We ran PBE on trigonal MnZn4S5 (P3m1) (-0.8% biaxial strain in the (11-20) plane) and found that its lattice parameter a is 3.854 Å, its unit-cell parameter c is 31.52 Å, its volumetric mass density is 3.876 g/cm^3, its mean nearest-neighbour distance is 2.357 Å, its minimum first-shell coordination distance d_min of Mn is 2.397 Å and its distance from manganese to the furthest atom in its first coordination sphere is 2.400 Å.